DFT results

Task: estimate the RPBE-D3//r2SCAN+rVV10 result for β-Si3N4(0001) with 6.0 F and 6.0 NH per nm² and adsorbed NH3 (coverage 0.67 × 10¹⁴ cm⁻², molecular state) (remark: not checked against measurements).
Answer: adsorption energy (negative if bound) -0.41 eV

Task: estimate the r2SCAN+rVV10//rev-vdW-DF2 result for SiH3Br adsorbed on the Si-terminated TaSi2(10-12) surface (remark: the same calculation in rev-vdW-DF2 missed its lab check).
Answer: adsorption energy (negative if bound) -0.35 eV and formation energy (against SiH4(g), HBr(g) and H2(g)) -1.12 eV

Q: What does r2SCAN+rVV10 give for SiH4/wz-ZnO(10-10) (clean) (coverage 0.75 × 10¹⁴ cm⁻², molecular state) (remark: not checked against measurements; at best metastable, as a reacted form is lower in r2SCAN+rVV10)?
A: The adsorption energy (negative if bound) is -0.53 eV.

Task: estimate the rev-vdW-DF2//r2SCAN+rVV10 result for MeOH adsorbed on hydroxylated anatase TiO2(001), with 4.7 terminal OH per nm² (coverage 0.78 × 10¹⁴ cm⁻², molecular state) (remark: not checked against measurements; the real surface's reconstruction is left out).
Answer: adsorption energy (negative if bound) -0.82 eV

Q: What does rev-vdW-DF2 give for atomic Br adsorbed on Si-terminated C49-TiSi2(021) (axes a < c < b) (remark: this method missed its lab check)?
A: The adsorption energy (negative if bound) is -3.29 eV and the formation energy (against HBr(g) and H2(g)) is -1.61 eV.

Q: What does vdW-DF2 give for tricarbonyl(2,3-dimethylbutadiene)ruthenium adsorbed on bare RuO2(110) (coverage 0.85 × 10¹⁴ cm⁻², molecular state) (remark: the same calculation in r2SCAN+rVV10 missed its lab check)?
A: The adsorption energy (negative if bound) is -1.51 eV.

Task: estimate the optB88-vdW//rev-vdW-DF2 result for SiH3OC(CH3)(CHC(CH3)(O)) on the Si-terminated PtSi(011) surface (b < a < c) (remark: the same calculation in rev-vdW-DF2 missed its lab check; a lower, chelated state may have been missed).
Answer: adsorption energy (negative if bound) -2.64 eV and formation energy (against CH4(g), H2O(g), SiH4(g) and H2(g)) 2.36 eV

Q: What does optB88-vdW//rev-vdW-DF2 give for adsorbed W(C6H6)2 on Si-terminated tetragonal WSi2(112) (remark: the same calculation in rev-vdW-DF2 missed its lab check)?
A: The adsorption energy (negative if bound) is -1.38 eV and the formation energy (against W(s), CH4(g) and H2(g)) is 13.81 eV.

Q: What does optB88-vdW//rev-vdW-DF2 give for CHCOH_ads on cobalt (0001) (remark: the same calculation in rev-vdW-DF2 missed its lab check)?
A: The adsorption energy (negative if bound) is -3.17 eV and the formation energy (against CH4(g), H2O(g) and H2(g)) is 2.26 eV.

Task: estimate the rev-vdW-DF2 result for MoOCl4 adsorbed on TiN(111), with a full layer of O in the places of the next N, and H on one O in three (coverage 1.08 per nm², intact) (remark: not checked against measurements; an idealized termination; a bond of the surface opens).
Answer: adsorption energy (negative if bound) -1.42 eV

Task: estimate the r2SCAN+rVV10 result for pyridine adsorbed on Ir(111), with a quarter layer of O in fcc hollows (2×2) (coverage 0.98 × 10¹⁴ cm⁻², molecular state) (remark: not checked against measurements; at best metastable, as a reacted form is lower in r2SCAN+rVV10).
Answer: adsorption energy (negative if bound) -1.72 eV

Q: What does HSE06-D3//r2SCAN+rVV10 give for Ti(OMe)4 adsorbed on hydroxylated monoclinic ZrO2(-111), with 4.5 bridging OH per nm² (coverage 0.75 × 10¹⁴ cm⁻², molecular state) (remark: not checked against measurements; counts from the monomer, though the vapour can be largely dimers; a bond of the surface opens)?
A: The adsorption energy (negative if bound) is -3.75 eV.

Q: What does RPA+rSE@PBEsol//r2SCAN+rVV10 give for SiH4 adsorbed on α-quartz SiO2(0001) with 9.7 geminal silanols per nm² (coverage 0.70 per nm², intact) (remark: not checked against measurements)?
A: The adsorption energy (negative if bound) is -0.19 eV.

Q: What does RPA@PBEsol//r2SCAN+rVV10 give for AlCl3 adsorbed on the bare (111) facet of Pt (coverage 0.94 × 10¹⁴ cm⁻², molecular state) (remark: not checked against measurements; counts from the monomer, though the vapour can be largely dimers)?
A: The adsorption energy (negative if bound) is -1.67 eV.

Q: What does RPA@PBEsol//r2SCAN+rVV10 give for CO on p(2×2)-O/Ru(0001), 0.25 ML O in hcp hollows (coverage 0.99 × 10¹⁴ cm⁻², molecular state) (remark: not checked against measurements)?
A: The adsorption energy (negative if bound) is -1.49 eV.

Task: estimate the ωB97M-V//r2SCAN+rVV10 result for amorphous Al2O3 with 7.2 F per nm², with adsorbed H2 (coverage 0.90 × 10¹⁴ cm⁻², molecular state) (remark: not checked against measurements; one small patch, and a learned potential made the glass; the surface is metastable, as it has a lower form).
Answer: adsorption energy (negative if bound) -0.19 eV

Task: estimate the r2SCAN+rVV10 result for AlCl3 adsorbed on bare zinc-blende ZnS(110) (coverage 0.82 × 10¹⁴ cm⁻², molecular state) (remark: this method missed its lab check; counts from the monomer, though the vapour can be largely dimers).
Answer: adsorption energy (negative if bound) -2.02 eV

Q: What does ωB97M-V//r2SCAN+rVV10 give for SiH(NMe2)3 adsorbed on a free monolayer of MoS2 (coverage 0.72 × 10¹⁴ cm⁻², molecular state) (remark: not checked against measurements)?
A: The adsorption energy (negative if bound) is -0.74 eV.

Task: estimate the ωB97M-V//r2SCAN+rVV10 result for ZrCp(NMe2)3 adsorbed on hydroxylated monoclinic HfO2(-111), with 2.3 terminal OH, 2.3 bridging OH and 2.3 H2O per nm² (coverage 0.76 × 10¹⁴ cm⁻², molecular state) (remark: not checked against measurements).
Answer: adsorption energy (negative if bound) -1.06 eV

Q: What does HSE06-D3//r2SCAN+rVV10 give for MoO2Cl2/r-SnO2(110) (clean) (coverage 0.78 × 10¹⁴ cm⁻², molecular state) (remark: not checked against measurements; partly dissociated, with a bond stretched by over 18%; depends on the slab's thickness; at best metastable, as a reacted form is lower in r2SCAN+rVV10; a bond of the surface opens)?
A: The adsorption energy (negative if bound) is -2.13 eV.

Task: estimate the RPBE-D3//r2SCAN+rVV10 result for Hf(NMe2)4 adsorbed on fluorinated bixbyite In2O3(111), with 3.4 bridging F per nm² (coverage 0.56 × 10¹⁴ cm⁻², molecular state) (remark: not checked against measurements; a bond of the surface opens).
Answer: adsorption energy (negative if bound) -1.99 eV

Task: estimate the vdW-DF2 result for (2,4-dimethylpentadienyl)(ethylcyclopentadienyl)ruthenium adsorbed on bare θ-TaN(0001), ending in Ta (coverage 1.12 × 10¹⁴ cm⁻², molecular state) (remark: the same calculation in r2SCAN+rVV10 missed its lab check; partly dissociated, with a bond stretched by over 18%; the surface is metastable, as it has a lower form; at best metastable, as a reacted form is lower in r2SCAN+rVV10).
Answer: adsorption energy (negative if bound) -2.29 eV

Task: estimate the RPBE//rev-vdW-DF2 result for SiCl3OC(CH3)(CHC(CH3)(O))/CoSi2(110) (Co/Si termination) (remark: the same calculation in rev-vdW-DF2 missed its lab check; a lower, chelated state may have been missed).
Answer: adsorption energy (negative if bound) 0.14 eV and formation energy (against CH4(g), H2O(g), SiH4(g), HCl(g) and H2(g)) 4.19 eV

Task: estimate the HSE06-D3//r2SCAN+rVV10 result for NH2 adsorbed on Si(100)-(2×1), with one F on each dimer atom (coverage 0.85 per nm², intact) (remark: not checked against measurements; at best metastable, as a reacted form is lower in r2SCAN+rVV10; a bond of the surface opens).
Answer: adsorption energy (negative if bound) -2.45 eV

Task: estimate the HSE06-D3//r2SCAN+rVV10 result for EtCOOH adsorbed on Si0.5Ge0.5(100)-(2×1), with one H on each dimer atom (coverage 0.82 × 10¹⁴ cm⁻², molecular state) (remark: not checked against measurements; one random arrangement of the alloy; at best metastable, as a reacted form is lower in r2SCAN+rVV10).
Answer: adsorption energy (negative if bound) -0.40 eV

Task: estimate the RPBE-D3//r2SCAN+rVV10 result for CO on AlN(0001), top Al atoms three-quarters NH2-terminated and one-quarter NH3-terminated (coverage 1.00 × 10¹⁴ cm⁻², molecular state) (remark: not checked against measurements; the slab has an unscreened polarization field).
Answer: adsorption energy (negative if bound) -0.15 eV

Q: What does rev-vdW-DF2 give for BHI₂ adsorbed on the Mo(321) surface (remark: this method missed its lab check; some starts fell apart, so it may be short-lived)?
A: The adsorption energy (negative if bound) is -1.40 eV and the formation energy (against HI(g), BH3(g) and H2(g)) is -2.66 eV.

Task: estimate the vdW-DF2 result for SiMe2Cl2 adsorbed on bare Cu(111) (coverage 1.14 × 10¹⁴ cm⁻², molecular state) (remark: the same calculation in r2SCAN+rVV10 missed its lab check; at best metastable, as a reacted form is lower in r2SCAN+rVV10).
Answer: adsorption energy (negative if bound) -0.38 eV

Task: estimate the optB88-vdW//rev-vdW-DF2 result for Rh(CH2CHCH2)3 adsorbed on Si-terminated MnP-type RhSi(011) (axes b < a < c) (remark: the same calculation in rev-vdW-DF2 missed its lab check).
Answer: adsorption energy (negative if bound) -1.42 eV and formation energy (against Rh(s), CH4(g) and H2(g)) 8.94 eV

Q: What does optB88-vdW//rev-vdW-DF2 give for CH3NCH2 adsorbed on Al-terminated θ-CuAl2(001) (remark: the same calculation in rev-vdW-DF2 missed its lab check)?
A: The adsorption energy (negative if bound) is -2.46 eV and the formation energy (against CH4(g), NH3(g) and H2(g)) is 0.59 eV.

Q: What does RPBE-D3//r2SCAN+rVV10 give for adsorbed HCl on clean GaAs(110) (coverage 0.74 × 10¹⁴ cm⁻², molecular state) (remark: the same calculation in r2SCAN+rVV10 missed its lab check; at best metastable, as a reacted form is lower in r2SCAN+rVV10)?
A: The adsorption energy (negative if bound) is -0.22 eV.

Task: estimate the rev-vdW-DF2 result for O2 adsorbed on the Al/Sc-terminated Al3Sc(111) surface (remark: this method missed its lab check; some starts fell apart, so it may be short-lived).
Answer: adsorption energy (negative if bound) -3.69 eV and formation energy (against H2O(g) and H2(g)) 1.16 eV